Computed values

DFT-r2SCAN gives Ge₃Si₃N₈ (space group P-6) a strong-absorption onset (α = 10 μm⁻¹) of 5.331 eV, a power reflection coefficient at 589 nm of 12.88 %, a n(589 nm) of 2.119, an extinction coefficient at 589 nm of 0.000, a n(193 nm) of 2.654 and an extinction coefficient at 193 nm of 0.549.
DFT-PBEsol predicts that Fe₂Si₈As₃P₅ (space group P1) has a strong-absorption onset (α = 10 μm⁻¹) of 1.729 eV, a power reflection coefficient at 589 nm of 48.82 %, a n(589 nm) of 5.367, an extinction coefficient at 589 nm of 1.188, a n(193 nm) of 1.243 and an extinction coefficient at 193 nm of 3.011.
HSEsol gives Ir4Bi3SbSe4 (space group R3) a strong-absorption onset (α = 10 μm⁻¹) of 1.815 eV, a power reflection coefficient at 589 nm of 50.90 %, a n(589 nm) of 5.701, an extinction coefficient at 589 nm of 1.241, a n(193 nm) of 1.709 and an extinction coefficient at 193 nm of 2.390.
DFT-PBEsol gives SrAg₂GeS₄ (space group I222) a strong-absorption onset (α = 10 μm⁻¹) of 2.292 eV, a power reflection coefficient at 589 nm of 29.61 %, a n(589 nm) of 3.376, an extinction coefficient at 589 nm of 0.188, a n(193 nm) of 2.102 and an extinction coefficient at 193 nm of 1.870.
ωB97X gives CaPbMoO₅ (space group Imm2) a strong-absorption onset (α = 10 μm⁻¹) of 8.347 eV, a power reflection coefficient at 589 nm of 7.528 %, a n(589 nm) of 1.756, an extinction coefficient at 589 nm of 0.000, a n(193 nm) of 1.952 and an extinction coefficient at 193 nm of 0.000.
rSCAN gives ullmannite-type IrSbSe (space group P2₁3) a strong-absorption onset (α = 10 μm⁻¹) of 2.030 eV, a power reflection coefficient at 589 nm of 46.45 %, a n(589 nm) of 5.204, an extinction coefficient at 589 nm of 0.617, a n(193 nm) of 1.796 and an extinction coefficient at 193 nm of 2.347.
TASK predicts that ZnAs2 (space group Pna21) has a strong-absorption onset (α = 10 μm⁻¹) of 2.383 eV, a power reflection coefficient at 589 nm of 31.70 %, a n(589 nm) of 3.577, an extinction coefficient at 589 nm of 0.033, a n(193 nm) of 2.071 and an extinction coefficient at 193 nm of 2.510.
BEEF-vdW predicts that SnSi₃ (space group P1) has a strong-absorption onset (α = 10 μm⁻¹) of 1.416 eV, a power reflection coefficient at 589 nm of 59.18 %, a n(589 nm) of 6.128, an extinction coefficient at 589 nm of 3.040, a n(193 nm) of 0.720 and an extinction coefficient at 193 nm of 2.539.
DFT-r2SCAN predicts that Cu₂AlInS₄ (space group C2) has a strong-absorption onset (α = 10 μm⁻¹) of 2.333 eV, a power reflection coefficient at 589 nm of 25.14 %, a n(589 nm) of 2.996, an extinction coefficient at 589 nm of 0.198, a n(193 nm) of 2.186 and an extinction coefficient at 193 nm of 1.385.
HSEsol gives Ag2Cu4AsPS8 (space group Pm) a strong-absorption onset (α = 10 μm⁻¹) of 2.379 eV, a power reflection coefficient at 589 nm of 28.12 %, a n(589 nm) of 3.238, an extinction coefficient at 589 nm of 0.245, a n(193 nm) of 2.336 and an extinction coefficient at 193 nm of 1.240.
DFT-PBEsol gives Ra₂Na₃AgSi₂S₈ (space group P2) a strong-absorption onset (α = 10 μm⁻¹) of 3.631 eV, a power reflection coefficient at 589 nm of 18.07 %, a n(589 nm) of 2.479, an extinction coefficient at 589 nm of 0.000, a n(193 nm) of 2.285 and an extinction coefficient at 193 nm of 1.753.
DFT-r2SCAN gives Sb₄SiSe₂S₆ (space group R3m) a strong-absorption onset (α = 10 μm⁻¹) of 1.949 eV, a power reflection coefficient at 589 nm of 35.98 %, a n(589 nm) of 3.916, an extinction coefficient at 589 nm of 0.549, a n(193 nm) of 1.212 and an extinction coefficient at 193 nm of 1.857.